Calculated properties

Within HSE06 hybrid DFT, Sc4Ge2O (I4/mmm) is found to have a DOS near E$_{F}$ (about ±0.4 eV) of 0.632 states/eV per atom.

ordered Mg$_{0.6}$Cd$_{0.2}$Hg$_{0.2}$Se$_{0.2}$Te$_{0.8}$ (P1, no. 1) was studied in DFT (PBEsol), where its average electron effective mass equals 0.12 mₑ.